We ran HSE06+D3(BJ) on a sheet of AgP2F12 (space group P-1) (1 layer) and found that its workfunction is 10.3 eV.

When a (110)-oriented tetragonal Ti5NiGa4 surface (space group P4/mmm, #123) (3.9 Å film) is calculated with DFT-HSE06, the workfunction is 3.9 eV.

When a (100)-oriented α-VIr surface (space group Cmmm, #65) (5.8 Å film) is calculated with DFT-HSE06, the workfunction is 4.5 eV.

When the (10-10) surface of CaMg3 (space group P63/mmc) (11.7 Å film) is calculated with DFT-r2SCAN, the workfunction is 2.9 eV.

We ran r2SCAN+D3(BJ)-ATM+SOC on a (010)-oriented monoclinic LaPtGeSi surface (space group P21/m, #11) (13.0 Å film) and found that its workfunction is 3.9 eV.

We ran DFT-r2SCAN on the (001) surface of Au2Ga5 (space group C2/c) (7.4 Å film) and found that its workfunction is 4.4 eV.

When a (101)-oriented tetragonal ordered Ba0.5Ca0.5 surface (space group P4/nmm, #129) (8.3 Å film) is calculated with HISS, the workfunction is 2.6 eV.

When the (11-20) surface of Ru2PtNi (space group R3m) (5.3 Å film) is calculated with DFT-r2SCAN, the workfunction is 4.8 eV.

When a (001)-oriented orthorhombic ordered Ba0.75Sr0.25 surface (space group Cmcm, #63) (6.8 Å film) is calculated with DFT-PBEsol, the workfunction is 2.5 eV.

When a (110)-oriented tetragonal Pt5Pd surface (space group P4/mmm, #123) (5.9 Å film) is calculated with DFT-HSE06, the workfunction is 5.6 eV.

When a (100) film of Zr2ZnAl (about 11 Å thick ({110} on the underlying tetragonal axes), with Tl for the outermost Al) is calculated with DFT-PBEsol, the workfunction is 3.9 eV.

We ran DFT-HSE06 on a (001) film of In6GaBi2 (about 8 Å thick (on the ordered crystal's own axes), with Mg for the outermost In) and found that its workfunction is 3.6 eV.

When a (110)-oriented cubic YPdNiIn surface (space group F-43m, #216) (9.3 Å film) is calculated with HSEsol+SOC, the workfunction is 3.4 eV.

When a (110)-oriented cubic MgPd2Ga surface (space group Fm-3m, #225) (8.7 Å film) is calculated with BLYP, the workfunction is 3.8 eV.

When a (010)-oriented orthorhombic ScGaAl surface (space group Pnma, #62) (8.1 Å film) is calculated with DFT-HSE06, the workfunction is 4.2 eV.

We ran AM05 on a (11-20)-oriented trigonal TaTi2SiC4 surface (space group P3m1, #156) (6.5 Å film) and found that its workfunction is 3.2 eV.